Computed values

## amorphous SiO2 with 4.1 OH per nm², reaction O-[C3H9Si]* + Co(iPr-amd)2 → O-Co(iPr-amd)* + [C3H9Si]iPr-amd (Co(iPr-amd)2 = bis(N,N'-diisopropylacetamidinato)cobalt) at a full inhibitor layer of (dimethylamino)trimethylsilane (bound by SiMe3(NMe2) + H* → SiC3H9* + C2H7N; 2.8 per nm²), less one molecule per cell,, 1.45 nm² cell
r2SCAN+rVV10 results
remark: an unconfirmed saddle; one patch of a glass that a learned potential made; the slab has a lower form
reacting Si-N distance at the transition state: 2.07 Å
reacting Co-O distance at the transition state: 2.19 Å
reacting Si-O distance at the transition state: 1.95 Å
reacting Co-N distance at the transition state (shorter of two): 2.08 Å
reacting Co-N distance at the transition state (longer of two): 2.14 Å